crystal & symmetry & case & theory & remark & result \\
\hline
α-cristobalite SiO2(101) with a single-silanol density of 4.9 nm⁻² & - & band of the Si-O stretch of OH bonded to Si (mixed with the motion of the slab's own bonds; bend of OH bonded to Si; 2 modes per cell) at the reacting site before the step O-SiMe3* + GaMe3 → O-GaMe2* + SiMe4 (earlier: SiMe3(NMe2) binds at O-H and loses NMe2 as HNMe2), 1.6 nm² surface cell & DFT-PBEsol & not checked against measurements; rough, from few k-points & integrated IR absorption intensity per cell, summed over both in-plane polarisations 170 km/mol \\
HfO2 & Pca21 & polar orthorhombic structure, axes b < c < a, in tension along [010], other stresses relaxed & DFT-r2SCAN & - & transverse strain perpendicular to the loading direction and to [100] at 15% tensile strain -3.0 %; transverse strain perpendicular to the loading direction and to [100] at 16.2% tensile strain -3.1 %; transverse strain perpendicular to the loading direction and to [100] at 17.5% tensile strain -3.0 % \\
HCOOH* → COOH* + H* on Mo(321) precovered with 7.2 Cl/nm² & - & supercell area of 1.11 nm² & rev-vdW-DF2 & this method missed its lab check on clean surfaces' barriers; the barrier may be too high, as the path starts above the reactants' lowest state & reverse E_a relative to isolated adsorbed products 1.13 eV; ΔE_a,app (covered − clean), with gas-phase reference states 0.98 eV \\
bare Ir(111) & - & Cl atom (in Cl2MoO; bonded to Mo) of the adsorbed product of the step MoO2Cl2 → MoOCl2* + O*, coverage 0.98 per nm² & PBEsol ΔSCF on r2SCAN+rVV10 geometries & its lab check passed, but had no case like this; the product may have lower forms & binding energy of the Cl 2p3/2 photoemission line (zero at the Fermi level, calibrated using one measured line) 198.24 eV \\
amorphous In-Ga-Zn-O (In:Ga:Zn = 4:1:1) & - & In atom (neighbours O at 2.07, 2.13, 2.17, 2.18, 2.33 and 2.45 Å; nearest metal Ga at 3.00 Å; 3.94 Å from the defect) at interstitial H (charge +1; as a hydroxyl; nearest metals Ga at 2.3 Å, Ga at 2.6 Å, In at 2.7 Å, Zn at 3.2 Å and In at 3.2 Å) & r2SCAN ΔSCF & not checked against measurements; a learned potential made the glass; without the cell's charged background, about 0.2 eV higher per unit of positive charge & core-electron binding energy shift ΔCEBE of In 3d from the In mean in the defect-free film 0.28 eV \\
unsupported 8-cation-layer Hf0.5Zr0.5O2 (110) slab cleaved from the monoclinic P21/c phase & - & alternating Hf/Zr layers, coverage of 3 HF per 38 Å² surface cell on each side & r2SCAN+rVV10 & not checked against measurements & surface energy σ (mean of both faces, relative to the crystal and free HF at 0 K) -0.88 J/m²; ΔE vs. bulk m-phase (P21/c) and free HF at 0 K -261.6 meV per cation; parent-crystal ΔE vs. bulk monoclinic (P21/c) 0.4 meV per cation; mean HF uptake energy per molecule, relative to the adsorbate-free film (negative if downhill) -2.132 eV \\
reaction Ru(CH2CHCH2)2(cod)* → Ru(CH2CHCH2)(cod)* + CH2CHCH2* on Ru(0001) precovered with 10.1 H per nm² & - & 1.59 nm² cell, cod: 1,5-cyclooctadiene & rev-vdW-DF2 & this method missed its lab check on clean surfaces' barriers; the search may have missed a lower arrangement of the layer & forward barrier E_a,fwd, referenced to the adsorbed reactant 0.66 eV \\
In-Ga-O in the amorphous phase (In:Ga at. ratio 1:1) & - & In atom (neighbours O at 2.12, 2.15, 2.20 and 2.23 Å; H at 1.85 Å; nearest metal In at 3.30 Å; 1.85 Å from the defect) at an O vacancy holding one H (charge +1; as H on metal; the missing O was bonded to 2 In and 2 Ga; nearest metals Ga at 2.1 Å, In at 2.2 Å, Ga at 2.4 Å, In at 2.9 Å and In at 3.4 Å) & DFT-r2SCAN & not checked against measurements; a learned potential made the glass; the structure isn't a minimum in HSE06; without the cell's charged background, about 0.2 eV higher per unit of positive charge; with the core hole its sign may differ & initial-state In 1s core-level shift (CLS) from the mean In binding energy in the defect-free film 0.75 eV; In 1s binding energy shift without final-state effects, relative to the same atom in the absence of the defect 0.38 eV \\
α-aluminum(III) oxide & R-3c, no. 167 & defect pair of an Y-on-Al substitution and a vacant O site (Y_Al–Vac_O), charge -1, spin 1/2, about C1 symmetry, nucleus: Al with 5 O at 1.87 to 2.05 Å, 3.03 Å from the atom with the most spin & r2SCAN on HSE06 geometries & the isotropic part lacks core polarization & a_iso(²⁷Al) -99.8 MHz; ²⁷Al anisotropic hyperfine constant b (A∥ = a + 2b) -4.04 MHz \\
AlN (aluminium nitride) & - & defect pair of an Y-on-Al substitution and an Y-on-Al substitution (Y_Al–Y_Al), charge -1, spin 1/2, about Cs symmetry, nucleus: Al with 4 N at 1.85 to 1.90 Å, 3.18 Å from the atom with the most spin, mean of 2 alike & PBEsol on HSE06 geometries & - & e²qQ/h of ²⁷Al -2.42 MHz; integrated spin magnetization in the atom's Voronoi volume 0.006 electrons \\
amorphous In-Ga-Zn-O (In:Ga:Zn = 10:1:1) & - & O atom (bonded to 3 In and 1 Zn; 2.75 Å from the defect) at an O vacancy holding one H (charge +1; as H on metal; the missing O was bonded to 1 In, 1 Ga and 1 Zn; nearest metals Ga at 1.8 Å, Zn at 2.0 Å, In at 2.2 Å, In at 3.3 Å and In at 3.7 Å) & DFT-r2SCAN & such values missed their lab check; a learned potential made the glass; the structure isn't a minimum in HSE06; the sign means little, as η is near 1 & ¹⁷O C_Q 1.98 MHz; quadrupolar asymmetry 0.92 \\
gaseous Si(NH2)(OMe)2 & - & name: amidodimethoxosilicon & binary-encounter-Bethe (BEB) theory on G0W0 levels//ωB97X-D3(BJ) & not checked against measurements & incident electron energy at maximum ionization cross section 78 eV \\
the reaction SiH3Cl* → SiH2Cl* + H* on Co/Si-terminated CoSi(100) precovered with 3.4 CH2CHCH2 per nm² & - & 1.17 nm² cell & rev-vdW-DF2 & not checked against measurements; the layer rearranges into a higher form than its reference, and a lower one may exist; it may split as it lands & reaction energy with each species adsorbed separately -0.50 eV \\
SrTiO3(001) (tetragonal, SrO-terminated), bare before adsorption of 0.8 HBr per nm² & - & 1.21 nm² supercell & HSE06//r2SCAN+rVV10 & - & E_v of the slab's upper half relative to E_vac -6.03 eV; E_CBM − E_vac for the slab's top half -2.40 eV \\
GaN(0001) with 75% OH and 25% H2O on the top-layer Ga sites & - & Si atom (in Cl5Si2; bonded to 2 Cl and Si, and to O of the surface) of the adsorbed product of the step O-H* + Si2Cl6 → O-Si(SiCl3)Cl2* + HCl (SiCl3 = trichlorosilyl), 0.95 nm⁻² coverage & r2SCAN on r2SCAN+rVV10 geometries & the slab has an unscreened polarization field; the surface is metastable, as it has a lower form; the product may have lower forms & ground-state partial charge on Si from Bader analysis 2.30 e; Q_Bader of Si (final state, incl. core-hole charge) 1.68 e; change in adsorbate Bader electron population from the ground state to the core-hole state (overestimates electron transfer) 0.28 \\
adsorbate-free Rh (111) facet & - & O atom (bonded to Mo) of intact adsorbed MoOCl4, 1.01 nm⁻² coverage & PBEsol ΔSCF on r2SCAN+rVV10 geometries & its lab check passed, but had no case like this; at best metastable, as a reacted form is lower; a charge-transfer final state, so the main line may lie higher & binding energy of the O 1s photoemission line (zero at the Fermi level, calibrated using one measured line) 530.21 eV \\